LAK on r2SCAN geometries gives an O atom (bonded to 1 In and 3 Zn; 3.01 Å from the defect) at an O vacancy holding two H (charge +2; as one H on metal and a hydroxyl; the missing O was bonded to 3 In and 1 Ga; nearest metals In at 2.1 Å, In at 2.2 Å, Ga at 2.3 Å, In at 2.4 Å and Ga at 3.4 Å) in amorphous InGaZnO$_4$ (remark: such values missed their lab check; a learned potential made the glass) a nuclear quadrupole coupling constant C_Q of ¹⁷O of 0.96 MHz.